First-principles data

Within r2SCAN+D3, melt-quenched amorphous Se0.748Sb0.15S0.102 (remark: a learned potential made the glass; the network and its density may be an artifact of the potential) is found to have a calculated gap without tail states of 1.570 eV.
Within HSE, amorphous Ge12Sb12Se76 (remark: a learned potential made the glass) is found to have a calculated gap without tail states of 2.271 eV.